DFT results

r2SCAN predicts that cleavage on the (111) plane of InP [F-43m] (cut between atomic planes 2.56 Å apart, with In outermost on one side and P on the other) has a rigid separation energy (at a rigid opening of 0.15 Å) of 0.070 J/m², a rigid separation energy (at a rigid opening of 0.3 Å) of 0.235 J/m², a rigid separation energy (at a rigid opening of 0.45 Å) of 0.447 J/m², a rigid separation energy (at a rigid opening of 0.6 Å) of 0.680 J/m², a rigid separation energy (at a rigid opening of 0.8 Å) of 0.992 J/m² and a rigid separation energy (at a rigid opening of 1.05 Å) of 1.354 J/m².
HSE06 ΔSCF on r²SCAN geometries gives a Zn atom (neighbours O at 1.89, 1.97, 2.01 and 2.02 Å; nearest metal Zn at 2.80 Å; 3.1 Å from the defect) at interstitial H (charge +1; as a hydroxyl; nearest metals Ga at 2.4 Å, Zn at 2.4 Å, Zn at 2.5 Å, Zn at 2.9 Å and Zn at 3.0 Å) in amorphous Ga-Zn mixed oxide with a molar Ga-to-Zn ratio of 1:2 (remark: not checked against measurements; a learned potential made the glass; includes a lasting rearrangement of the glass; without the cell's charged background, about 0.2 eV higher per unit of positive charge) a core-level Zn 2p binding-energy shift (relative to its element's mean in the defect-free film) of -0.01 eV.
PBEsol on r²SCAN geometries predicts that dissolved Si in TaN [P-62m] (rich limits set by the pure elements or spontaneous vacancies, ignoring other compounds) (remark: the same calculation in r2SCAN missed its lab check; may not be converged with the cell's size; this route is in doubt) has an equilibrium activation energy of diffusion by Ta vacancies, from its most stable site (Ta-rich) of 6.79 eV and an equilibrium activation energy of diffusion by Ta vacancies, from its most stable site (N-rich) of 4.10 eV.
RPBE//rev-vdW-DF2 predicts that the elementary step HCOOH* → HCO* + OH* on Mo(321) at an F precoverage of 10.8 nm⁻² (periodic surface cell of 1.11 square nanometres) (remark: not checked against measurements; the layer rearranges into a higher form than its reference, and a lower one may exist) has a reaction energy (each species adsorbed separately) of -0.41 eV.
r²SCAN+rVV10 gives the band of the rock of GeH3 bonded to Si (mixed with the motion of the slab's own bonds; 2 modes per cell) at the reacting site after the step Ge2H6(g) → GeH3* + GeH3* (at two bonded surface atoms (bare Si and bare Ge)) on otherwise H-covered Si(110) (1.3 nm² cell) (remark: the product may have lower forms) a harmonic wavenumber of the band's lowest mode of 481 cm-1 and a harmonic wavenumber of the band's highest mode of 489 cm-1.
r²SCAN+rVV10 predicts that the reaction AlI* + 2 F* → Al vacancy + AlF2I(g) at a top Al atom (originally bonded to 6 F) on 6-coordinate surface site on α-AlF₃(011̄2) (in-plane supercell area: 1.92 nm2) (remark: not checked against measurements) has a desorption energy of the etch product of 5.57 eV.
r²SCAN+rVV10 gives a C atom (in a molecule with no bond to the surface; bonded to 2 H and 2 C) of intact adsorbed (3-aminopropyl)triethoxysilane on (101)-oriented α-cristobalite SiO₂ with surface concentrations of 2.4 × 10¹⁴ OSi(CH3)3/cm² and 2.4 × 10¹⁴ OH/cm² (surface coverage 0.61 nm⁻²) (remark: one of several forms of this termination) a shortest bond length C-H of 1.09 Å, a longest bond length C-H of 1.10 Å, a shortest bond length C-C of 1.52 Å, a longest bond length C-C of 1.53 Å and a height above the adsorbate-free surface's top heavy atom of 0.3 Å.
PBEsol ΔSCF on r²SCAN+rVV10 geometries gives a surface N atom (bonded to H and 3 Ti, and to Ti of the adsorbate; level with the adsorbate-free surface's top heavy atom; one of 2 alike) beside the adsorbed product of the step N-Ti(NEtMe)3* + NH3 → N-Ti(NH2)(NEtMe)2* + HNEtMe (earlier: Ti(NEtMe)4 binds at N-H and loses NEtMe as HNEtMe) on TiN(111) with a full NH adlayer extending the nitrogen sublattice (surface coverage 1.08 nm⁻²) (remark: its lab check passed, but had no case like this; an idealized termination; the product may have lower forms) a core-level N 1s binding energy (from the Fermi level, calibrated to one measured line) of 396.84 eV and a core-level N 1s binding-energy shift (relative to the substrate's own line) of -0.59 eV.
harmonic transition-state theory on rev-vdW-DF2 predicts that the reaction H2* → 2 H* on Ru(10-15) precovered with 1.8 dmbd per nm² (1.69 nm² cell, dmbd: 2,3-dimethylbutadiene) (remark: this method missed its lab check on clean surfaces' barriers; no saddle was found on the path) has a log10 of the backward rate constant in s⁻¹ (300 °C, per site at unit coverages) of 6.9 and a log10 of the reaction probability per collision from the gas (300 °C, if the layer doesn't block it) of 0.0.
HSE06 gives the Y–N complex (Y(Hf)–N(O)) in HfZrO₄ (HZO) [Pc] (chemically ordered alloy, most stable configuration at every charge state) (remark: the supercell may bias an open shell's anisotropy; not checked against measurements) a slope of the formation energy with tensile biaxial strain in the (001) plane (charge +3, Fermi level at the valence band top) of -272 meV/% and a slope of the formation energy with tensile strain under uniaxial stress along [100] (charge +3, Fermi level at the valence band top) of -132 meV/%.
HSE06 on r²SCAN geometries gives a Ga atom (bonded to 4 O; 3.68 Å from the defect) at interstitial H (charge -1; as H on metal; nearest metals Ga at 1.6 Å, Ga at 1.9 Å, Ga at 2.6 Å, Ga at 2.9 Å and Ga at 3.0 Å) in amorphous In-Ga oxide (In:Ga = 1:5) (remark: such values missed their lab check; a learned potential made the glass; usually not the lowest form at this charge) a quadrupole coupling C_Q of ⁷¹Ga of 9.9 MHz.
HSE06 predicts that a Cd-for-Si substitution in beta-silicon nitride (charge -1, spin 1/2, about Cs symmetry, nucleus: Si with 4 N at 1.64 to 1.77 Å, 3.61 Å from the atom with the most spin, mean of 2 alike) (remark: the isotropic part lacks core polarization) has an isotropic ²⁹Si hyperfine coupling a of 3.21 MHz and an axial ²⁹Si hyperfine coupling b (A∥ = a + 2b) of -0.34 MHz.